DFT results

formula  space group  system  experiment  functional  remark  result
a free-standing (101) film of 5 cation layers cut from tetragonal (P42/nmc) HfO2  -  indexed on a 3.6 × 3.6 × 5.2 Å cell, with 4 × (O replaced by NH) on each face per 45 Å² cell  -  one-shot HSE06 on r²SCAN+rVV10 orbitals and geometries  not checked against measurements; it may have no barrier to the lower form; sensitive to the arrangement of H; only metastable  ionization potential change ΔI compared with the bare slab (bulk valence band top to vacuum level, both faces averaged) -1.63 eV
bare cobalt(0001)  -  reaction CoCp2 → Co(C5H5)* + C5H5* (CoCp2 = bis(cyclopentadienyl)cobalt), 0.84 nm² cell  -  optB88-vdW//r²SCAN+rVV10  r2SCAN+rVV10 missed its lab check on barriers; crowded by its periodic images; from a constrained structure, not a true saddle; the adsorbed molecule has a nearly broken bond  activation barrier relative to the adsorbed state 0.55 eV
a free-standing (011) film of 8 cation layers cut from polar orthorhombic (Pca21) Hf0.5Zr0.5O2  -  polar axis c, Hf and Zr in alternate planes, 1×2 cell, with 1 × (O²⁻ added on the positive face and O²⁻ taken off on the negative face) per 75 Å² cell  -  r²SCAN+rVV10  not checked against measurements  interlayer separation Δz between cation planes 7 and 8 (plane 1 at the positive polar surface) 1.603 angstrom
a-InZnO (In:Zn = 1:3)  -  O atom (bonded to 1 In and 3 Zn; 3.72 Å from the defect) at interstitial H (charge -1; as a hydroxyl; nearest metals Zn at 2.4 Å, Zn at 2.4 Å, In at 2.5 Å, In at 2.6 Å and Zn at 3.4 Å)  -  HSE06 on r²SCAN geometries  such values missed their lab check; a learned potential made the glass; it may ionize in a larger cell; metals trap two of the electrons, and in HSE06 such forms are almost never as stable as charge +1; the sign means little, as η is near 1  ¹⁷O quadrupole coupling C_Q (eQV_zz/h) 1.45 MHz
Σ5 (310)[001] symmetric tilt grain boundary in CsCl-type NiAl  -  -  -  PBEsol  not checked against measurements  work of separation, W_sep 3.66 J m-2
hydroxylated α-cristobalite SiO₂(101) with 4.9 single silanols per nm²  -  reaction O-Hf(NEtMe)3* + Me2NNH2 → O-Hf(NEtMe)2(NHNMe2)* + HNEtMe (co-reactant's ligand exchange; following O-H* + Hf(NEtMe)4 → O-Hf(NEtMe)3* + HNEtMe; the grafted Hf is bonded to one O and one OH of the surface), 1.63 nm² cell  -  HSE06-D3(BJ)//r²SCAN+rVV10  not checked against measurements  adsorption energy before reaction (negative if bound) -1.07 eV; overall reaction energy, from separated reactants to separated products -0.10 eV; ΔE_rxn from the separated reactants to the separated products, at the most favourable site found -0.39 eV; energy of the adsorbed products relative to the separated reactants, before desorption -0.15 eV; energy of desorption of the gaseous product 0.05 eV
elementary step SiF₃N(CH₃)₂* + * → N(CH₃)₂* + SiF₃* on Si-terminated NbSi₂(101̄2)  -  -  -  harmonic transition-state theory on RPBE//rev-vdW-DF2  DFT didn't follow the whole path; the reactant is unbound in this method, so this means little  200 °C forward rate constant, log10(k/s⁻¹) 2.9; 300 °C forward rate constant, log10(k/s⁻¹) 4.4; 400 °C forward rate constant, log10(k/s⁻¹) 5.4
interstitial H near the amorphous-SiO₂-on-amorphous-InGaZnO₄ interface (model 2)  -  4.0 Å into the amorphous SiO2 from interface 2, bonded to 1 O at charge +1, bonded to 1 Si at charge -1  -  HSE06  one site in one model; one charge is only metastable; its depth differs with its charge; this method missed its lab check; includes rebonding  ΔQ = (Σ m_i ΔR_i²)^½ between charge states +1 and -1 11.4 amu^½ Å
FeSi-type PtGa  -  -  a = 4.91 Å (FeSi type, X-ray diffraction)  r2SCAN  -  lattice parameter a 4.920 angstrom
H2O adsorbed on Ru(0001) precovered with 1.9 (EtCp) per nm²  -  1.59 nm² cell  -  rev-vdW-DF2  -  shortest O–Ru bond length between adsorbate and surface 2.36 angstrom; adsorbate O–H bond length 0.98 angstrom
clean (111) surface of aluminum  -  Cl atom (bonded to Al, and to Al of the surface) of intact adsorbed AlMe2Cl, coverage 0.91 per nm²  -  r²SCAN+rVV10  -  bonded Cl–Al distance 2.30 angstrom; Cl–Al bond length to the surface 2.43 angstrom; height z (z = 0 at the top heavy atom of the adsorbate-free surface) 2.7 angstrom
protolysis of C₄H₅O₄⁻ in water (C₄H₅O₄⁻ ⇌ C₄H₄O₄²⁻ + H⁺)  -  ligand, in any protonation state: succinate  -  LC-ωPBE-D3(BJ)/SMD//B3LYP-D4 with no outer waters and a literature proton hydration energy  the same calculation in ωB97M-V/SMD missed its lab check; the method's mean absolute error on like measurements is 3.8 log units  pKa value at 25 °C 10.3
borophosphosilicate glass with three B and two P to 14 Si (modelled as Si28B6P4O75)  -  reaction B-O + HF → B-F + H-O of one molecule with one B-O bond, at one 1.35 Å bond picked as typical, with the attacked B bonded to 3 O, and the leaving O to 1 B and 1 Si at an angle of 142° to the bond  -  r²SCAN+rVV10  not checked against measurements; the glass is a bond-switching model  energy of the pre-reaction complex relative to the gas-phase molecule and the bare glass -0.46 eV
otherwise clean Si(001)-(2×1) surface  -  reaction SiH2* → SiH* + H* (decomposition of an adsorbed fragment; the group's H moves to a surface Si atom that is bonded to its site) bridging neighbouring atoms of two dimers in one row (Ge and Ge), 2.36 nm² cell  -  transition-state theory on RPBE//r²SCAN+rVV10  r2SCAN+rVV10 missed its lab check on barriers; a state with two lone dangling bonds may have a lower, spin-polarized form  log10 of the rate coefficient for crossing the barrier, in s⁻¹, at 400 °C 7.6; log10 of the rate coefficient for crossing the barrier, in s⁻¹, at 600 °C 8.9; log10 of the rate coefficient for crossing the barrier, in s⁻¹, at 800 °C 9.7; log10 of the rate coefficient for crossing the barrier, in s⁻¹, at 1000 °C 10.2
gas-phase reaction WBr6 + NH3 → WBr5(NH2) + HBr  -  -  -  CCSD(T)//PBE0-D3(BJ)  not checked against measurements  ΔH_298K for the reaction -7.5 kJ mol⁻¹
amorphous mixed oxide of indium, gallium and zinc in the atomic proportions 2:3:1  -  Ga atom (neighbours O at 1.82, 1.84 and 1.87 Å; nearest metal Zn at 3.10 Å; 1.91 Å from the defect) with the most spin in its sphere at an O vacancy (charge +1; the missing O was bonded to 2 In and 2 Ga; nearest metals Ga at 1.9 Å, In at 2.3 Å, Ga at 2.5 Å, In at 2.8 Å and In at 3.6 Å)  -  r2SCAN  not checked against measurements; a learned potential made the glass; it may ionize in a larger cell; this method's Ga and In couplings were 30 to 70% too small in two measured radicals; the isotropic part lacks core polarization; this form is never the stable one in HSE06  isotropic average Tr(A)/3 of the ⁶⁹Ga hyperfine tensor 1752 MHz; ⁶⁹Ga principal HFCC (smallest in magnitude) 1688 MHz; ⁶⁹Ga hyperfine coupling A_yy (intermediate-magnitude principal value) 1689 MHz; ⁶⁹Ga hyperfine principal value (largest in magnitude) 1880 MHz
bare α-Al2O3(0001)  -  Cl atom (bonded to Al of the surface) of reacted SiMeCl3 (split into CH3Cl2Si (on Al and O) and Cl (on Al)), coverage 0.73 per nm²  -  HSE06 ΔSCF on r²SCAN+rVV10 geometries  not checked against measurements; other products may be lower  core-level Cl 2p3/2 binding-energy shift (relative to Cl bonded to Si in gaseous SiMeCl3) -3.30 eV
aqueous-phase [Ni(NH₃)₄(H₂O)₂]2+  -  octahedral, triplet  -  ωB97M-V/SMD//B3LYP-D4 with 12 explicit outer waters  -  combined IAO charge of all outer-sphere H2O molecules 0.26 e
Ga₂O₃ in the amorphous state  -  O atom (neighbours Ga at 1.79 Å (which has 4 O), Ga at 1.86 Å (3 O), Ga at 1.89 Å (4 O); 2.98 Å from the defect) at an O vacancy (charge +1; the missing O was bonded to 3 Ga; nearest metals Ga at 1.8 Å, Ga at 2.1 Å, Ga at 3.0 Å, Ga at 3.2 Å and Ga at 3.3 Å)  -  r2SCAN  not checked against measurements; a learned potential made the glass; this form is never the stable one in HSE06  isotropic hyperfine interaction constant of the ¹⁷O nucleus -43.2 MHz; smallest-magnitude principal value of the ¹⁷O hyperfine tensor -35.0 MHz; principal ¹⁷O HFCC (middle in magnitude) -35.5 MHz; largest-magnitude principal component of the oxygen-17 hyperfine interaction -59.0 MHz
Al₂O₃-covered Al₀.₂₅Ga₀.₇₅N(0001)  -  O atom (bonded to 3 Ga at 1.92 to 2.23 Å and 1 Al at 1.94 Å; 0.1 Å from the defect's centre; 1.4 Å into the Al0.25Ga0.75N from the interface at the Ga face (0001) of Al0.25Ga0.75N) at an N vacancy (charge +3; 1.5 Å into the Al0.25Ga0.75N from the interface at the Ga face (0001) of Al0.25Ga0.75N) in a stack  -  r²SCAN ΔSCF on HSE06 geometries  atoms' shifts narrowly missed their lab check; one small model of the interface; the glass has partly ordered; includes a wider rearrangement of the stack; atoms move off their sites; not converged with the cell's size  ΔE_B(O 1s) relative to the same atom in the defect-free system 1.80 eV
gas-phase dissociation SiCl2(NEtMe)⁻ → SiCl(NEtMe) + Cl⁻  -  -  -  ωB97M-V//ωB97X-D3(BJ)  not checked against measurements  ΔE of dissociation at 0 K 1.40 eV
amorphous InGaZnO4  -  O atom (bonded to 1 In, 1 Ga and 1 Zn; 2.79 Å from the defect) at an O vacancy holding two H (charge +2; as one H on metal and a hydroxyl; the missing O was bonded to 3 In and 1 Zn; nearest metals Zn at 1.7 Å, In at 2.2 Å, In at 2.3 Å, In at 2.5 Å and Zn at 3.0 Å)  -  r2SCAN  such values missed their lab check; a learned potential made the glass  ¹⁷O quadrupole coupling C_Q (eQV_zz/h) 3.80 MHz; η_Q 0.89
film of SiO₂ on (001) Si₀.₇₅Ge₀.₂₅ fully strained to Si  -  Ge atom (bonded to 3 Si at 2.38 to 2.39 Å and 1 Ge at 2.43 Å; 7.7 Å into the Si0.75Ge0.25 from the interface) in a stack  -  HSE06  one small model of the interface; the alloy is an ordered stand-in  ground-state intrinsic atomic orbital (IAO) charge on the germanium atom -0.07 e
tantalum(IV) carbide  Fm3̄m, no. 225  substitutional cobalt impurity at the tantalum site, rich limits set by the pure elements or spontaneous vacancies, ignoring other compounds  -  PBEsol on r²SCAN geometries  not checked against measurements  dissolution energy of Co from bulk Co (Ta-rich) 2.73 eV; dissolution energy of Co from bulk Co (C-rich) 2.30 eV
Ti(HBr)(NH₂)Br* dissociation into Ti(NH₂)Br* and HBr* on the N/Ti-terminated TiN(100) surface  -  -  -  rev-vdW-DF2  this method missed its lab check; freeing the products takes more than this barrier; a reactant or product has no intact minimum  forward activation barrier from the adsorbed reactant 0.12 eV
polar Pca2₁ phase of ZrO₂ with 6.25 cat.% Sc and compensating vacancies on 1.56% of O sites  -  (111) film at -1% biaxial strain, one quasi-random Zr30Sc2O63 cell, uniform polarization reversal through the tetragonal structure  -  r²SCAN+rVV10  this method missed its lab check; probably an upper bound; real films switch at far lower fields  intrinsic coercive field for forward switching, from the steepest slope of the energy path 8.5 MV/cm; intrinsic coercive field from the maximum slope of the switching path, backward 7.3 MV/cm
hexagonal gallium mononitride  -  cobalt interstitial, net spin 3 μB at charge +2 and 2 μB at charge +1  -  HSE06  such barriers missed their lab check, and real ones can be far lower  classical activation energy for electron capture at charge +2, from the CC diagram 1.01 eV; nonradiative electron capture barrier in the Marcus approximation, charge state +2 before capture 0.91 eV; classical barrier to hole trapping by the defect in charge state +1, from configuration-coordinate curves 0.11 eV; Marcus hole-capture barrier, q = +1 0.11 eV
amorphous Ga-Zn oxide (Ga:Zn = 1:2)  -  O atom (bonded to 1 Ga and 2 Zn; 2.85 Å from the defect) at an O vacancy (charge +2; the missing O was bonded to 4 Zn; nearest metals Zn at 2.2 Å, Zn at 2.6 Å, Zn at 3.0 Å, Ga at 3.1 Å and Zn at 3.2 Å)  -  r2SCAN  not checked against measurements; a learned potential made the glass; without the cell's charged background, about 0.2 eV higher per unit of positive charge; with the core hole its sign may differ  initial-state O 1s core-level binding energy shift relative to the O average in the defect-free film 0.01 eV; initial-state chemical shift of the O 1s XPS binding energy from the same atom's defect-free value 0.33 eV
gas-phase reaction RuH2(CO)4 → Ru(CO)4 + H2  -  -  -  CCSD(T)//PBE0-D3(BJ)  not checked against measurements  ΔH_298K for the reaction 108.9 kJ mol⁻¹
ion-pair production in the gas phase (e + C₂H₄ → C₂H₃⁺ + H⁻ + e)  -  parent molecule: ethylene  -  r²SCAN-D4//ωB97X-D3(BJ)  not checked against measurements  thermochemical threshold E_th(0 K) 12.54 eV
bare tungsten(110)  -  reaction [S]* + Mo(NtBu)2(NMe2)2 → NMe2* + [S]Mo(NtBu)2(NMe2)* (Mo(NtBu)2(NMe2)2 = bis(tert-butylimido)bis(dimethylamido)molybdenum) at a full inhibitor layer of butanethiol (bound by BuSH → C4H9* + S* + ½ H2; 2.7 per nm²), 1.48 nm² cell  -  r²SCAN+rVV10  an unconfirmed saddle  reacting Mo–S bond distance at the saddle point 2.60 angstrom; reacting Mo–N bond distance at the saddle point 3.13 angstrom; reacting N–W bond distance at the saddle point 2.18 angstrom; reacting S–W bond distance at the saddle point 3.17 angstrom
interfacial S in the Ir(111)/N-TiN(111) coincidence interface (N-terminated TiN)  -  most stable interstitial site, one solute atom per 1.02 nm², matched at 16:13 surface cells, rotated by 13.9°, TiN strained by 0.8% and 0.8%  -  r2SCAN  not checked against measurements; an idealized interface, with no sites tried inside the TiN  solute segregation energy, referenced to a substitutional site in bulk Ir (negative values favour segregation) -2.53 eV